polar orthorhombic (Pca21) Hf0.5Zr0.5O2 with Y on 12.5% of the cation sites and Mo on 6.25% of the cation sites, 0 GPa, one Hf13Zr13Y4Mo2O64 quasirandom supercell, spatially uniform +P to −P switching, tetragonal pathway by DFT (LDA) (remark: the same calculation in r2SCAN+rVV10 missed its lab check; the tetragonal structure is distorted; real films switch at far lower fields) → Ec (intrinsic, max. path slope, forward) 11.7 MV/cm, intrinsic coercive field from the maximum slope of the switching path, backward 11.0 MV/cm